At the r2SCAN+rVV10 level, Zn3Al2Te6 in R3 (at 600 K) shows a phonon frequency below which 50% of the heat is carried for a grain size of 100 nm of 38 cm^-1 and a phonon frequency below which 90% of the heat is carried for a grain size of 100 nm of 75 cm^-1.
At the r2SCAN+rVV10 level, L-SbOF (at 300 K) shows a phonon frequency below which 50% of the heat is carried for a grain size of 100 nm of 73 cm^-1 and a phonon frequency below which 90% of the heat is carried for a grain size of 100 nm of 446 cm^-1.
According to r2SCAN+rVV10, tetragonal MnRuSe2 in P-4m2 (at 600 K) has a phonon frequency below which 50% of the heat is carried for a grain size of 100 nm of 52 cm^-1 and a phonon frequency below which 90% of the heat is carried for a grain size of 100 nm of 110 cm^-1.
At the r2SCAN level, orthorhombic MgB4O7 in Cmcm (at 600 K) shows a phonon frequency below which 50% of the heat is carried for a grain size of 100 nm of 171 cm^-1 and a phonon frequency below which 90% of the heat is carried for a grain size of 100 nm of 531 cm^-1.